First-principles data

LaLuTaNbO8 in P2 by GGA-PBEsol → average distance from Lu to its 8 nearest neighbors 2.362 Å, average distance from La to its 8 nearest neighbors 2.453 Å